Calculated properties

At the r2SCAN meta-GGA level, a (100) film of WAgCu (about 11 Å thick) shows a calculated energy gap of 0.00 eV.
According to PBEsol+DMFT, Cr3CoTe4Br4 in P1 has a calculated energy gap of 0.36 eV.